Mn replacing Al at the Σ9 (221) symmetric tilt boundary about [1-10] in CsCl-type NiAl (1 solute atom per 0.74 nm²) was studied in DFT (PBEsol) (remark: not checked against measurements), where its segregation energy from a substitutional site in bulk NiAl (negative if bound) (most stable site) equals -0.12 eV.